DFT results

EAM (force field) gives CuAu₂ in #12 a mean atomic volume of 15.3 Å3/atom. MACE-MPA-0 (machine-learned potential) gives Fe7Ga in I4/mmm a mean atomic volume of 12.1 Å3/atom. SG4 gives BaMg2O3 in Immm (+1.6% biaxial strain in the (100) plane) a mean atomic volume of 13.3 Å3/atom. HSE06 predicts that SrCaAu2Sn2 in P-3m1 has a mean atomic volume of 25.6 Å3/atom. OFR2 predicts that PbCdSSe in R3m has a mean atomic volume of 24.0 Å3/atom. vdW-DF3-opt1 gives Pt3InSb in P-6m2 a mean atomic volume of 19.2 Å3/atom. r²SCAN gives RbAgF₅ in #12 (remark: doubtful: two programs disagree under PBEsol) a mean atomic volume of 15.9 Å3/atom. PET-OMat-S (machine-learned potential) gives AlNbO₄ in #119 a mean atomic volume of 11.9 Å3/atom. PBEsol gives CaRuNiO₆ in #149 a mean atomic volume of 11.8 Å3/atom. r²SCAN predicts that CaCd₂ZnS₄ in #160 has a mean atomic volume of 25.1 Å3/atom. TPSS gives rock-salt BaO in Fm-3m (at 4 GPa) a mean atomic volume of 20.3 Å3/atom. PBEsol gives LaY₃Sb₂Se₂ in #6 a mean atomic volume of 27.0 Å3/atom.